Simulation summary

Crystal  experiment  Functional  Longitudinal speed of sound [km/s]  Transverse speed of sound [km/s]  Debye temperature [K]
face-centered cubic palladium  longitudinal speed of sound = 4.372 km/s (polycrystal, 293 K), transverse speed of sound = 2.005 km/s (cubic, 0 K), Debye temperature = 274 K (fcc)  r2SCAN+D3  4.83  2.29  310